DFT results

## MnCoO2 in Pna21
r2SCAN+U results
volume per atom: 12.6 Å^3/atom

## Zn3BN3 in P213
r2SCAN results
volume per atom: 11.1 Å^3/atom

## WV2O7 in P-1
r2SCAN+U+rVV10 results
volume per atom: 10.8 Å^3/atom

## Ru7SnO16 in Cmmm
r2SCAN results
bulk modulus B_0: 253 GPa